DFT results

| Compound | Space group | System | Functional | Shortest I-Rh distance [Å] |
|---|---|---|---|---|
| Rh | Fm-3m | point defect Iᵢ, another low site, I takes a site of Rh and pushes that atom out, I next to 9 Rh, host Rh displaced off the lattice sites, 0.56 Å from the nearest ideal Rh site | r²SCAN | 2.38 |